{"compound": "CuVO3", "space_group": "R3c", "method": "r2SCANh", "net magnetic moment [μB/atom]": 0.00}